{"formula": "tetragonal intermetallic V4AlSn", "sg": "P4/mmm", "xc": "DFT-r2SCAN", "calculated band gap including spin-orbit coupling [eV]": 0.00}
{"formula": "cubic CoAsS", "sg": "P2_13", "xc": "DFT-r2SCAN", "elastic shear modulus [GPa]": 120, "Young's modulus [GPa]": 281, "Poisson ratio (ν)": 0.17, "ρ_calc [g cm⁻³]": 6.41, "bulk modulus −V(∂P/∂V) [GPa]": 142, "elastic anisotropy (universal index)": 0.17, "measured": "density = 6330 kg/m³ (cobaltite)"}
{"formula": "orthorhombic silver aluminum oxide AgAl11O17", "sg": "Cmcm", "xc": "DFT-r2SCAN", "CBM effective mass [m_e]": 0.74}
{"formula": "monoclinic GeVTe6", "sg": "C2/m", "xc": "r²SCAN+rVV10 shifted to the HSE06 gap", "principal index of refraction at λ = 589 nm with vibration direction 9° from c": 3.98, "real part of the refractive index for E ∥ b at 589 nm": 3.95, "589 nm index of refraction with vibration direction approximately normal to (100)": 3.95}
{"formula": "orthorhombic scandium zirconium silicide Sc3ZrSi8", "sg": "Pmm2", "xc": "DFT-r2SCAN", "elastic shear modulus [GPa]": 81.2, "Young's modulus [GPa]": 192, "Poisson ratio (ν)": 0.18, "ρ_calc [g cm⁻³]": 3.71, "bulk modulus −V(∂P/∂V) [GPa]": 95.1, "elastic anisotropy (universal index)": 0.89}
{"formula": "UHf2Se6", "sg": "C2/m", "xc": "r²SCAN+rVV10", "D(EF) with spin-orbit interaction [per eV per atom]": 0.29}
{"formula": "C6H6ClO2PSn", "sg": "P-1", "xc": "r²SCAN+rVV10", "stiffness coefficient c24 [GPa]": 2.1, "stiffness coefficient c25 [GPa]": 0.5, "stiffness coefficient c26 [GPa]": -2.1, "stiffness coefficient c34 [GPa]": 5.6, "stiffness coefficient c35 [GPa]": -1.8, "stiffness coefficient c36 [GPa]": 0.1}
{"formula": "monoclinic calcium platinum tin antimonide CaPt2SnSb", "sg": "P2_1/m", "xc": "DFT-r2SCAN", "Pt 5d orbital occupancy per atom": 9.2, "centroid of the occupied Pt 5d PDOS (EF = 0) [eV]": -3.70, "Sn 5s orbital occupancy per atom": 1.5, "centroid of the occupied Sn 5s PDOS (EF = 0) [eV]": -7.96, "Sn 5p orbital occupancy per atom": 2.9, "centroid of the occupied Sn 5p PDOS (EF = 0) [eV]": -3.59}